Cs2GeSe4 (space group P-1, #2), neutral selenium antisite on the germanium site, supercell size: 28 atoms, reference: pure elements | PET-OMAD-S (machine-learned potential) | formation energy 1.91 eV
Re2SeTe3 (space group P-1, #2), neutral rhenium antisite on the selenium site, supercell size: 36 atoms, reference: pure elements | HSE06 hybrid DFT (remark: doubtful: it includes the strain energy of another functional's geometry) | formation energy 5.48 eV
BeCdHg6Se8 (space group P-42m, #111), neutral interstitial hydrogen atom, supercell size: 32 atoms, reference: pure elements | PET-OMat-S (machine-learned potential) | formation energy 0.60 eV
NaTi2O4 (space group Fd-3m), neutral Ti vacancy, 28-atom cell, from the pure elements | r2SCAN meta-GGA | formation energy 3.22 eV
RhAuCuZn (space group F-43m, #216), neutral rhodium monovacancy, supercell size: 32 atoms, reference: pure elements | PET-OMat-S (machine-learned potential) | formation energy 0.61 eV
CaCu11Si (space group P-1, #2), neutral copper monovacancy (next to 1 Ca, 12 Cu and 1 Si), supercell size: 26 atoms, reference: pure elements | r2SCAN meta-GGA | formation energy 0.92 eV
TiV3O8 (space group Pm), neutral V vacancy (site 1 of 3), 24-atom cell, from the pure elements | r2SCAN meta-GGA | formation energy 5.62 eV
PdPbF6 (space group R-3m), neutral Pb vacancy, 32-atom cell, from the pure elements | r²SCAN+rVV10 | formation energy 8.67 eV
ZrRh8Sb2 (space group Immm), neutral Zr interstitial, 33-atom cell, from the pure elements | HSE06 hybrid DFT (remark: doubtful: it includes the strain energy of another functional's geometry) | formation energy -3.37 eV
Ti10PdSb5 (space group C2, #5), neutral palladium antisite on the titanium site (6-fold site), supercell size: 32 atoms, reference: pure elements | r2SCAN meta-GGA | formation energy 0.66 eV
CdZn2Se3, neutral zinc monovacancy in a sheet, supercell size: 36 atoms, reference: pure elements | PET-OMat-S (machine-learned potential) | formation energy 2.05 eV
Mg3HgZn2Te6 (space group P3m1), neutral Zn vacancy (site 2 of 2), 36-atom cell, from the pure elements | GGA-PBEsol | formation energy 2.58 eV
Ga3AlN4 (space group R3m), neutral Ga vacancy (site 3 of 3), 32-atom cell, from the pure elements | SevenNet-l3i5 (machine-learned potential) | formation energy 7.19 eV
NiSn2 (space group Fm-3m, #225), neutral interstitial hydrogen atom, 24-site supercell, μ_Sn at the Sn-rich limit | optB88-vdW | formation energy 0.82 eV
HfN (space group P63/mmc, #194), neutral nitrogen monovacancy, 36-site supercell, μ_Hf at the Hf-rich limit | GGA-PBEsol | formation energy -0.07 eV
TiNb14Al (space group P4/mmm), neutral Nb vacancy (site 1 of 5), 32-atom cell, from the pure elements | r2SCAN meta-GGA | formation energy 2.55 eV
Sr3Ag2Zn2P4 (space group P-3m1, #164), neutral silver monovacancy, supercell size: 33 atoms, reference: pure elements | r2SCAN meta-GGA | formation energy 0.41 eV
LiScTi2O6 (space group Pmc21, #26), neutral oxygen monovacancy (next to 1 Li and 2 Ti), supercell size: 40 atoms, reference: pure elements | GGA-PBEsol | formation energy 5.77 eV
Sc3CoIn2 (space group P4/mmm, #123), neutral cobalt monovacancy, supercell size: 24 atoms, reference: pure elements | GGA-PBEsol | formation energy 1.14 eV
W2Mo2S5Te3 (space group Pm), neutral Te vacancy (site 2 of 3), 24-atom cell, from the pure elements | HSE06 hybrid DFT (remark: doubtful: it includes the strain energy of another functional's geometry) | formation energy 2.62 eV
Sc5Ge2Te2 (space group Cmce, #64), neutral scandium antisite on the germanium site, supercell size: 36 atoms, reference: pure elements | r²SCAN+D3(BJ) | formation energy 3.88 eV
TaV2Si6 (space group C222, #21), neutral tantalum monovacancy, supercell size: 36 atoms, reference: pure elements | r2SCAN meta-GGA | formation energy 3.43 eV
YScSe2 (space group P4/mmm), neutral Y interstitial, 32-atom cell, from the pure elements | r²SCAN+D3(BJ)-ATM+SOC (remark: doubtful: it includes the strain energy of another functional's geometry) | formation energy 2.84 eV
In3AlSb4 (space group Pm), neutral In-on-Al antisite, 32-atom cell, from the pure elements | r2SCAN meta-GGA | formation energy -0.02 eV